{"compound": "Si(100)-2×1 fully terminated by H–Si–Si–H dimers", "system": "reaction Si-H* + SiH2Me2 → Si-SiHMe2* + H2 (ligand exchange on a hydrogen-ended surface), 1.18 nm² cell", "method": "r2SCAN+rVV10", "length of the new Si-Si bond in the product [Å]": 2.35}